Calculated properties

At the ωB97M-V//ωB97X-D3(BJ) level, the abstraction SiH3N(CH3)2(g) + NH2(g) → SiH3N(CH2)(CH3)(g) + NH3(g) shows a Eckart tunneling factor at the highest transition state (100 °C) of 3.1, a Eckart tunneling factor at the highest transition state (200 °C) of 2.1, a Eckart tunneling factor at the highest transition state (300 °C) of 1.6 and a Eckart tunneling factor at the highest transition state (400 °C) of 1.4.
At the ωB97M-V//ωB97X-D3(BJ) level, the oxidative addition of CH3CH2I to Ir(hfac)(CO) in the gas phase, giving Ir(C2H5)(hfac)I(CO) (hfac: hexafluoroacetylacetonate) shows a Eckart tunneling factor at the highest transition state (100 °C) of 1, a Eckart tunneling factor at the highest transition state (200 °C) of 1, a Eckart tunneling factor at the highest transition state (300 °C) of 1 and a Eckart tunneling factor at the highest transition state (400 °C) of 1.